Computed values

AsCuLaP (Imm2, #44) was studied in r²SCAN, where its unscreened free-electron (Drude) plasma energy equals 2.75 eV, its minimum unscreened plasma energy over polarizations equals 2.49 eV, its lowest plasmon frequency equals 15.30 eV, its solar absorptivity of the opaque material equals 58 %, its visible light transmittance of a 10 nm film equals 29 % and its width of the hyperbolic region equals 0.00 eV.